Calculated properties

Compound, Case, Method, Remark, Minimum adsorbate–surface Al–Sc distance [angstrom], Minimum adsorbate–surface H–Sc distance [angstrom], Maximum Al–C bond distance in the adsorbate [angstrom], Al–H bond distance in the adsorbate [angstrom]
"adsorbed AlH(CH3)2 on Al3Sc(111) (mixed Al/Sc termination, I precoverage 5.2 nm⁻²)", slab cell with a surface area of 1.16 nm², rev-vdW-DF2, an adsorbed state may be short-lived, 3.41, 2.12, 1.97, 1.81